copper pyrovanadate (space group #43) (transition: Néel) was studied in r²SCAN fit to orders, where its Néel temperature in the mean-field approximation from a fit to the energies of magnetic configurations equals 48 K, its θ_CW (fit to energies of magnetic configurations) equals -39 K, its spin-wave bandwidth from exchange constants fitted to magnetic orderings equals 28 meV and its spin-wave velocity v_sw from exchange constants fitted to different magnetic orders equals 10.6 km s⁻¹.
Within DFT (r2SCAN), hexagonal NiMnGe is found to have a largest atom-resolved magnetic moment of 3.76 μB, a J_s of 0.00 T, an absolute value of the spin polarization at E_F of 0.00 % and a lowest energy among non-FM spin configurations, referenced to FM of -17 meV per magnetic atom.
Within DFT (r2SCAN), CdNi (space group #227) is found to have a computed band gap of 0.0 eV.
Within r²SCAN+U, MoNa3O4 (space group #31) is found to have a volume of 15 Å³/atom.